Simulation summary

Crystal & Space group & Case & Theory & Remark & Surface energy [J/m2] & experimental value \\
\hline
rock-salt HfN & Fm-3m & (001) surface, 9.1 Å film & PW91 & doubtful: it includes the strain energy of another functional's geometry & 1.53 & - \\
rhombohedral Ge5Si3C2 & R3m, no. 160 & (11-20) facet, 5.4 Å thin film & PBEsol & - & 0.74 & - \\
trigonal Ga2AlSb3 & P3m1, no. 156 & (11-20) facet, 6.6 Å thin film & PW91 & doubtful: it includes the strain energy of another functional's geometry & 0.53 & - \\
hexagonal LuS & P6_3/mmc, no. 194 & (10-10) facet, 12.5 Å thin film & MACE-MPA-0 (machine-learned potential) & - & 0.83 & - \\
cubic InAs & Pa-3, no. 205 & (001) facet, 7.4 Å thin film & PBE & doubtful: it includes the strain energy of another functional's geometry & 0.18 & InAs (F-43m): surface energy 0.43 J/m² (single crystal, (110) face, indentation) \\
monoclinic Hf2GeSi3 & C2, no. 5 & (100) facet, 8.8 Å thin film & PBE & doubtful: it includes the strain energy of another functional's geometry & 1.66 & - \\
trigonal Co2Pd & P-3m1, no. 164 & (11-20) facet, 6.4 Å thin film & MEAM (force field) & - & 2.07 & - \\
VCrSe2 & P-3m1 & (10-10) surface, 6.3 Å film & SevenNet-0 (machine-learned potential) & not the ground state & 0.26 & - \\
monoclinic IrPtGeSi & P2_1/m, no. 11 & (010) facet, 7.2 Å thin film & PBEsol & - & 1.91 & - \\
rock-salt AgI & - & (110) facet, 10.6 Å thin film & PET-MAD-S 1.6 (machine-learned potential) & - & 0.27 & - \\
Cd5SeTe4 & R3m & (11-20) surface, 4.6 Å film & r2SCAN & doubtful: it includes the strain energy of another functional's geometry & 0.23 & - \\
gamma-TiAl & P4/mmm & (110) surface, 5.9 Å film & EAM (force field) & - & 1.17 & - \\
trigonal TaSi3C4 & P3m1, no. 156 & (11-20) facet, 6.3 Å thin film & PET-OMat-S (machine-learned potential) & - & 2.11 & - \\
orthorhombic LiBi2 & Cmcm, no. 63 & (010) facet, 15.3 Å thin film & rVV10 & doubtful: it includes the strain energy of another functional's geometry & 0.60 & - \\
cubic YP & Fm-3m, no. 225 & (001) facet, 8.4 Å thin film & PET-OMat-S (machine-learned potential) & - & 0.74 & - \\
rhombohedral MgZnO2 & R-3m, no. 166 & (11-20) facet, 9.0 Å thin film & PBE & doubtful: it includes the strain energy of another functional's geometry & 1.95 & - \\
monoclinic Nb2AsP & Pc, no. 7 & (010) facet, 14.3 Å thin film & PBEsol & - & 2.18 & - \\
trigonal In2GaAlN4 & P3m1, no. 156 & (11-20) facet, 5.1 Å thin film & PET-OMat-S (machine-learned potential) & - & 1.39 & - \\
rhombohedral Mg4CdSe5 & R3m, no. 160 & (11-20) facet, 8.5 Å thin film & LAK & doubtful: it includes the strain energy of another functional's geometry & 0.52 & - \\
ZnZrO3 & R3c & (11-20) surface, 10.6 Å film & PBEsol & - & 1.33 & - \\
orthorhombic La2HgPbSi2 & Imm2, no. 44 & (010) facet, 9.1 Å thin film & LDA & doubtful: it includes the strain energy of another functional's geometry & 0.85 & - \\
Si2CGe & P-4m2 & (100) surface, 15.6 Å film & PBEsol & - & 0.53 & - \\
rock-salt PbSe & Fm-3m & (001) surface, 12.4 Å film & SCAN & doubtful: it includes the strain energy of another functional's geometry & 0.21 & - \\
orthorhombic WP2 & Cmc2_1, no. 36 & (010) facet, 5.6 Å thin film & PBE & - & 1.35 & - \\
Zr2Ni & I4/mcm & (101) surface, 10.0 Å film & PBEsol & - & 1.96 & - \\
orthorhombic CoFe & Imma, no. 74 & (010) facet, 5.9 Å thin film & PBEsol & - & 2.71 & - \\
orthorhombic Pd2InAs & Pmn2_1, no. 31 & (100) facet, 7.1 Å thin film & WC & doubtful: it includes the strain energy of another functional's geometry & 1.16 & - \\
tetragonal HfNi2Si2 & I4/mmm, no. 139 & (100) facet, 7.5 Å thin film & PBEsol & doubtful: it includes the strain energy of another functional's geometry & 2.66 & - \\
orthorhombic BiSbSe3 & Pnma, no. 62 & (100) facet, 17.4 Å thin film & MACE-MPA-0 (machine-learned potential) & - & 0.05 & - \\
orthorhombic Ti2SO & Imm2, no. 44 & (010) facet, 12.2 Å thin film & SevenNet-0+D3(BJ) (machine-learned potential) & doubtful: the cells may differ in a second way, such as a distortion that only some of them made, so their differences needn't come from the stated change & 1.22 & - \\
orthorhombic Ni2InSb & Pmn2_1, no. 31 & (100) facet, 5.7 Å thin film & MACE-MPA-0 (machine-learned potential) & - & 0.95 & - \\
wulfenite (PbMoO4) & - & (001) facet, 9.0 Å thin film & PBE & doubtful: it includes the strain energy of another functional's geometry & 0.24 & - \\